First-principles data

* TaTiC2 (P-6m2): DFT (r2SCAN) average DOS within approximately ±0.4 eV of the Fermi level 0.307 states/eV per atom